First-principles data

crystal  space group  functional  average volume per atom [A^3/atom]
In17PaMo2TcO36  P1, triclinic  DFT-r2SCAN  12.4
NiCr2O7  Cmcm, orthorhombic  r2SCAN+U+rVV10  14.8
Rh2GaAs  Pmc21, orthorhombic  r2SCAN+rVV10  15.1
Na2CaTeBr2  Ibam, orthorhombic  DFT-r2SCAN  29.0